With HSE, we obtain for the ScAlN<sub>2</sub> (110) surface (P4/mmm) (6.4 Å film) a computed smallest direct gap of 2.377 eV.
With r²SCAN, we obtain for orthorhombic Ta<sub>3</sub>N<sub>5</sub> a computed band gap of 1.56 eV.